DFT results

Formula  Symmetry  Case  Functional  Result
SiS2-type BeCl₂  -  -1% isotropic strain within the (100) plane  r2SCAN+D3(BJ)  longest distance from Be to its first shell of neighbours 2.021 Å; strain normal to the (100) plane 0.766 %
Be2ZnF6  C222  -  r2SCAN  longest distance from Be to its first shell of neighbours 1.547 Å
HgBe3S2Se2  Pmm2  -1% biaxial strain in the (010) plane  r2SCAN  longest distance from Be to its first shell of neighbours 2.247 Å; strain normal to the (010) plane 0.665 %
BeBr2  Ibam  -2.4% uniaxial strain along [001]  PBE+D3(BJ)  longest distance from Be to its first shell of neighbours 2.183 Å; mean transverse strain 0.568 %
Be2 S1 Te3 Zn2  Cm, monoclinic  +3% isotropic strain within the (001) plane  PBEsol  longest distance from Be to its first shell of neighbours 2.145 Å; strain normal to the (001) plane -2.341 %